Calculated properties

When a free-standing 2D crystal of Hf2N2IBr (bilayer, parallel stacking, I over Hf) is calculated with r²SCAN+rVV10 (remark: doubtful), the VBM depth below vacuum is 5.63 eV.
We ran HSE06+D3(BJ) on a free-standing 2D crystal of Bi2SSe2 (two monolayers in the same orientation, selenium above selenium) and found that its calculated band gap is 1.22 eV.
When MnNF (Cmmm) is calculated with hybrid DFT (HSE06), the calculated band gap is 0.00 eV.
We ran DFT (PBEsol) on orthorhombic Si6GeCSn4 (Pmn2_1, orthorhombic) (2/2 superlattice) and found that its density of electronic states g(E) within roughly 0.4 eV on either side of the Fermi level is 0.206 states/eV per atom.
When Co2NiPtGe2Si2 (Pmm2) (1 + 1 superlattice) is calculated with SCAN, the net spin moment is 0.13 μ_B/atom.
When a free-standing 2D crystal of BiSbTe3 (double layer, interlayer rotation 180°, Te over a subsurface Te site) is calculated with HSEsol, the calculated direct band gap is 0.789 eV.
We ran EAM (force field) on trigonal AgPt (P3m1, trigonal) (4/4 superlattice) and found that its mean atomic volume is 15.9 Å³/atom.
We ran PBE+D2 on a free-standing 2D crystal of InScSTe2 (2L, θ = 180°, S aligned over a subsurface Te atom) (remark: doubtful) and found that its VBM depth below vacuum is 4.94 eV.